{"compound": "zinc-blende InAs", "space_group": "F-43m", "method": "HSE06 with spin-orbit coupling", "signed inversion gap at the HSE06 level (positive if normal, negative if inverted) [eV]": 0.31, "spin-orbit splitting of the valence top by HSE06 [eV]": 0.39, "height of the fourfold level over the branch point by HSE06 [eV]": -0.42}
{"compound": "Pb", "space_group": "Fm-3m", "system": "mu star: 0.09", "method": "DFT (PBEsol)", "electron-phonon-coupling-weighted log-average phonon energy [meV]": 5.5}
{"compound": "GaAlN2", "space_group": "P3m1", "method": "DFT (r2SCAN)", "magnetization M [μB/atom]": 0.00}
{"compound": "cubic SrVO3", "system": "wavelength: 1064, diameter: 100, height: 30", "method": "FDTD", "optical absorption efficiency at λ = 1064 nm": 0.48, "λ_res (disc) [nm]": 1434, "disk Q_abs(λ_res)": 3.60}